Calculated properties

Within HSE06, Al on Si's site next to Au on Si's site in diamond cubic Si (Fd-3m) (charge -1, spin 1/2, about Cs symmetry, nucleus: Si with 3 Si at 2.34 to 2.37 Å and 1 Al at 2.43 Å, 4.49 Å from the atom with the most spin, mean of 2 alike) (remark: the isotropic part lacks core polarization) is found to have a Fermi-contact hyperfine coupling a for silicon-29 of -15.9 MHz and an anisotropic HF interaction constant b for ²⁹Si (defined by A∥ = a + 2b) of -3.49 MHz.